Compound  Symmetry  Case  Functional  Calculated band gap [eV]
GeSc₂Te₄  -  nanosheet, uniaxial Δa/a_0 = +2.4% at fixed transverse dimensions, with a the shortest lattice vector  WC  0.82
NdLaSe₆  -  nanosheet  r2SCAN+D3(BJ)  0.00
Li2BeSiO4  C2221  -  PBE0@PBE  8.35
HfZrN2  P-6m2  -1.2% biaxial strain in the (0001) plane  LDA+SOC  0.00
AlBNP  P6̄m2  ε_biax = -1% in the (0001) plane  HSE06@PBE  0.43
AgCu₅Sn₂  Pm  ε_biax = -2% in the (010) plane  DFT-PBE  0.00
Li₂CuTeS₃I  Cm  -  PBE0  2.76
AlB₃N₄  Pmm2  under an applied pressure of 4 GPa  PBE+D3(BJ)  2.15
La2ScAlO6  P4/mmm  -  DFT (r2SCAN)  3.43
In₈Se₅S₃  Cm  -  r2SCAN+D3(BJ)  1.03
MgZnSc₄O₈  F4̄3m  uniaxially strained by -1.2% along [001]  DFT (r2SCAN)  4.17
TiMo₃CN₃  P3m1  ε_biax = -1.5% in the (112̄0) plane  DFT (r2SCAN)  0.00